| Crystal | Symmetry | System | Functional | Remark | Result |
|---|---|---|---|---|---|
| In5GaNAs5 | P1 | neutral As vacancy (site 4 of 5), 24-atom cell, from the pure elements | AM05 | doubtful: it includes the strain energy of another functional's geometry | E_form 2.04 eV |
| NbW4S8Se2 | No. 8 | neutral S vacancy defect (site 1 of 8), pure-element reservoirs, 30-atom supercell | PET-OMAD-S (machine-learned potential) | doubtful: it includes the strain energy of another functional's geometry | E_form 3.45 eV |
| Ti2Co3NiGe4 | No. 21 | - | r2SCAN+rVV10 | - | enthalpy of formation -0.26 eV per atom |
| VFe4Al3 | P4/mmm | Cd substituting for Al (site 2 of 2), 1 in 12 | PBEsol | - | lattice parameter a 2.844 Å; lattice parameter c 11.51 Å; average distance from the dopant site to its 8 nearest neighbors 2.595 Å; relative change in volume per atom 1.946 % |
| Bi5SbS3Te6 | - | sheet | PBEsol | - | calculated widest DOS gap near the Fermi level E_F 0.652 eV; calculated ε(lowest unoccupied) − ε(highest occupied) 0.652 eV |
| GeSi11 | No. 146 | As replacing Ge, substituted fraction x = 1/4 | HSE06 | - | calculated widest DOS gap near the Fermi level E_F 0.807 eV; calculated ε(lowest unoccupied) − ε(highest occupied) 0.000 eV |
| zinc titanium nitride (ZnTiN2) | No. 122 | neutral Zn antisite on the Ti site, 40-atom host supercell | r2SCAN | - | cell spin magnetic moment 2 Bohr magnetons; maximum atom-resolved spin moment 0.235 Bohr magnetons |
| La4RuIr(100) slab | No. 65 | 9.4 Å thick | HSE06 | - | workfunction 2.55 eV |
| Sn2GeSiO8 | No. 44 | neutral O vacancy defect (site 1 of 4), pure-element reservoirs, 36-atom supercell | r2SCAN | - | E_form 4.25 eV |
| Zn2GeSiN4 | No. 121 | - | r2SCAN+D3(BJ) | - | calculated widest DOS gap near the Fermi level E_F 2.298 eV; calculated ε(lowest unoccupied) − ε(highest occupied) 2.298 eV |
| zincblende indium(III) antimonide | - | Co replacing In, substituted fraction x = 1/16 | PBEsol | doubtful: the moment doesn't fit the electron count, so bands are partly filled on this k-mesh | cell spin magnetic moment 2.889 Bohr magnetons; maximum atom-resolved spin moment 1.590 Bohr magnetons |
| W2Mo2P5As3 | No. 8 | neutral As vacancy defect (next to 2 Mo, 1 P and 1 W), 36-atom host supercell | HSE06 | - | DOS within ~0.4 eV of E_F 0.243 states/eV per atom |